DFT results

DFT (r2SCAN) run on ordered ZnPbS0.5SeTe0.5 (space group Amm2) (remark: doubtful) finished: electron band mass = 0.35 mₑ
PET-OMat-S (machine-learned potential) run on C5CrMo2W2 (space group Cm) finished: Hill-averaged shear modulus GH = 236.1 GPa, aggregate Young's modulus Y (VRH) = 577.8 GPa, frequency of the highest optical mode at Γ in the computed cell = 676.4 cm-1, total energy with respect to the Amm2 configuration with 25% unlike-atom pairs = -1.627 meV/atom, Hill-averaged Poisson ratio = 0.224, isotropic aggregate VP = 7.745 km s⁻¹
MACE-MPA-0 (machine-learned potential) run on Co2NiPd3 (space group P3m1) finished: average volume per atom = 13 Å^3/atom
TM run on Mg2Pt9Ir (space group P4/mmm) (remark: doubtful) finished: maximum atom-resolved spin moment = 0.001 Bohr magnetons
N12 run on ordered Cd0.25Hg0.25Zn0.5S (space group Aem2) finished: average volume per atom = 22 Å^3/atom
r²SCAN+D3(BJ) run on S4Se2Te2V3W (space group P3m1), using the WMo3S4Se2Te2 cell parameters finished: ⟨dNN⟩ = 2.467 angstrom, mean distance between the vanadium site and the 6 closest atoms = 2.505 angstrom
DSH run on AlBiO6Zn2 (space group R3) finished: photon energy at which the absorption coefficient reaches 10 μm⁻¹ = 3.660 eV, optical reflectance for 589 nm light = 15.07 %, refractive index at 589 nm = 2.269, Im(ñ) at 589 nm = 0.000, refractive index at 193 nm = 1.906, Im(ñ) at 193 nm = 0.552
DFT (r2SCAN) run on ordered ScIr2Sn0.5Ge0.5 (space group P4/nmm) finished: Hill-averaged shear modulus GH = 90.86 GPa, aggregate Young's modulus Y (VRH) = 237.7 GPa, elastic modulus C11 = 296.0 GPa, elastic modulus C12 = 176.7 GPa, elastic modulus C13 = 152.4 GPa, elastic modulus C33 = 302.6 GPa
DFT (PBEsol) run on NbPtSeSn2Te7 (space group Pm) finished: shortest Sn–neighbor distance in the first coordination shell = 2.763 angstrom, maximum first-shell bond length around tin = 3.074 angstrom
WC run on InAu3O6 (space group P-1) finished: theoretical lowest direct bandgap = 1.139 eV
DFT (PBEsol) run on NaCaLuH6 (space group P-6) finished: elastic modulus C13 = 24.29 GPa, elastic modulus C33 = 136.0 GPa, elastic modulus C44 = 40.06 GPa, Hill-averaged Poisson ratio = 0.202, isotropic aggregate VP = 4.969 km s⁻¹, transverse sound velocity vt of the polycrystalline aggregate = 3.038 km s⁻¹
DFT (PBEsol) run on Zn2Co (space group C2/m) (remark: doubtful: it relaxed to a cell whose proportions differ from the given one's by over 8%) finished: average volume per atom = 12 Å^3/atom
LAK run on GaMg4PbPt2 (space group P-6m2) finished: D(E) averaged from about 0.2 eV below to about 0.2 eV above EF = 0.185 states/eV per atom
WC run on CHf6N2 (space group P-31m) finished: D(E) averaged from about 0.2 eV below to about 0.2 eV above EF = 0.867 states/eV per atom
DFT (PBEsol) run on In4Ga3P5Bi2 (space group R3m) finished: ΔEf = 0.0 eV per atom
DFT (PBEsol) run on BaSrTi2O6 (space group Fm-3m) finished: average volume per atom = 12 Å^3/atom
r²SCAN-L run on ordered In0.2Al0.8P0.8Sb0.2 (space group R3m), +3% isotropic strain within the (0001) plane (remark: doubtful) finished: electron band mass = 0.40 mₑ
rMS-RPBEl run on GaHfNiPd (space group F-43m) finished: average volume per atom = 15 Å^3/atom
SevenNet-l3i5 (machine-learned potential) run on KLiSn4Cl10 (space group I422), at 1.5 GPa finished: average volume per atom = 26 Å^3/atom
DFT (r2SCAN) run on AlB2O6Sr (space group R-3), at 8 gigapascals finished: average volume per atom = 10 Å^3/atom
WC run on ordered Hf0.75Ti0.25Fe (space group P4/mmm) finished: ΔEf = -0.4 eV per atom
M06-HF run on C18H12Br4 (space group P-1), +2.4% isotropic strain within the (001) plane finished: theoretical lowest direct bandgap = 6.796 eV
rev-vdW-DF2 run on ordered SnW0.5Mo0.5Se4 (space group P3m1), sheared by +4.5% between the [0001] and [1-100] axes finished: ⟨dNN⟩ = 2.641 angstrom, shortest Se–neighbor distance in the first coordination shell = 2.590 angstrom, maximum first-shell bond length around selenium = 2.794 angstrom
DFT (r2SCAN) run on NPbScTi (space group P63mc) finished: D(E) averaged from about 0.4 eV below to about 0.4 eV above EF = 0.533 states/eV per atom
DFT (PBEsol) run on FrRb2Ag3Sb2 (space group R-3m) finished: average volume per atom = 34 Å^3/atom
SevenNet-l3i5 (machine-learned potential) run on Mn3S2Te (space group P63mc) finished: Hill-averaged shear modulus GH = 12.53 GPa, aggregate Young's modulus Y (VRH) = 34.34 GPa, elastic modulus C11 = 62.65 GPa, elastic modulus C12 = 40.48 GPa, elastic modulus C13 = 32.56 GPa, elastic modulus C33 = 61.09 GPa
DFT (LDA) run on AlCsSe2 (space group Immm), at 8 gigapascals finished: theoretical lowest direct bandgap = 2.559 eV
r²SCAN+D3(BJ) run on CFN (space group P4/nmm) finished: ΔEf = -0.1 eV per atom
DFT (r2SCAN) run on Au2CrPt9 (space group P4/mmm) (remark: doubtful) finished: lowest ω_opt(Γ) (< 0 if imaginary) = 46.54 cm-1
hybrid DFT (HSE06) run on InY2Zn2 (space group P4/mbm) (remark: doubtful) finished: D(E) averaged from about 0.2 eV below to about 0.2 eV above EF = 0.493 states/eV per atom
DFT (r2SCAN) run on Cl3FK2V (space group Immm), FM finished: unit-cell edge length a = 4.153 angstrom, lattice constant b = 4.955 angstrom, c = 15.93 angstrom, crystallographic density Dx = 2.579 g/cm3, ⟨dNN⟩ = 2.555 angstrom
DFT (LDA) run on Au4NiY (space group F-43m) finished: ΔEf = -0.2 eV per atom